ordered Ge<sub>0.375</sub>Si<sub>0.625</sub> (Pmm2, no. 25), under biaxial strain of +4.5% in the (001) plane | GFN1-xTB (tight binding) | atomic volume 23.8 Å^3/atom
ordered Hf<sub>0.25</sub>Zr<sub>0.25</sub>Ti<sub>0.5</sub>O<sub>2</sub> (C222, no. 21) | SevenNet-l3i5 (machine-learned potential) | atomic volume 13.1 Å^3/atom